The (100) surface of In2GaAlSb4 in I-4 was studied in r²SCAN, where its surface formation energy equals 0.64 J/m2.

MnO<sub>8</sub>Sn<sub>3</sub> in P2<sub>1</sub>/c, No. 14 was studied in r2SCAN+rVV10, where its average volume per atom equals 11.3 Å^3/atom.

A (010)-oriented surface of BMoN<sub>2</sub>Zr<sub>2</sub> in Cmcm, No. 63 (slab: large) was studied in r²SCAN, where its ΔE_H* (r2SCAN) equals -0.69 eV.

Within r²SCAN, a (101)-oriented surface of CuPt<sub>2</sub>Sr<sub>3</sub> in Pnma, No. 62 is found to have a work function of 2.57 eV.

Within HSE06, BiP<sub>9</sub> in P2<sub>1</sub>/c, No. 14 is found to have a heat of formation of 0.03 eV per atom.

chalcopyrite InAlAs2 in I-42d was studied in HSE06+D3, where its total magnetic moment per atom equals 0.00 μB/atom.

Within r2SCAN+rVV10, a (210)-oriented surface of Li<sub>3</sub>SbSe<sub>4</sub> in Pna2<sub>1</sub>, No. 33 is found to have a surface formation energy of 0.36 J/m2.

The (001) surface of HfZr2Si4Se in I-4m2 was studied in r²SCAN, where its work function equals 4.89 eV.

GeLa<sub>2</sub>S in R-3m, No. 166 was studied in r²SCAN, where its heat of formation equals -1.71 eV per atom.

Within r²SCAN, SbSi<sub>5</sub>Ti<sub>3</sub> in Pmmn, No. 59 is found to have an average volume per atom of 15.4 Å^3/atom.

Within r²SCAN, BiHf<sub>4</sub>O<sub>16</sub>Zr<sub>3</sub> in P1, No. 1 is found to have an average volume per atom of 11.6 Å^3/atom.

B<sub>3</sub>Ca<sub>4</sub>EuO<sub>10</sub> in Cm, No. 8 was studied in HSE06, where its theoretical smallest direct band-gap energy E<sub>g</sub>,dir equals 3.57 eV and its theoretical band gap with SOC equals 3.47 eV.

GeHf<sub>3</sub>Se<sub>7</sub> in P-3, No. 147 was studied in r²SCAN, where its total magnetic moment per atom equals 0.00 μB/atom.

Mg5In6O8(PO4)4 in C2/m was studied in r2SCAN+rVV10, where its heat of formation equals -2.46 eV per atom.

B<sub>16</sub>ThY<sub>7</sub> in P6/mmm, No. 191 was studied in LDA, where its elastic shear modulus equals 151 GPa and its Young's modulus equals 350 GPa.

La6MgAl3AsSe13 in P3 was studied in r²SCAN, where its average volume per atom equals 26.4 Å^3/atom.